Calculated properties

Na2UNpN4 [P2/m]
functional: DFT-r2SCAN
mh* (∥ b): 0.97 mₑ